We ran r2SCAN+D3(BJ) on C2BiO3 (C2/m) (-2.4% biaxial strain in the (100) plane, other dimensions held) (remark: without LO-TO splitting) and found that its highest optical phonon frequency at Γ is 1840 1/cm.
We ran PBEsol on TiTaSi (P4/nmm, tetragonal) (remark: without LO-TO splitting) and found that its highest optical phonon frequency at Γ is 389 1/cm.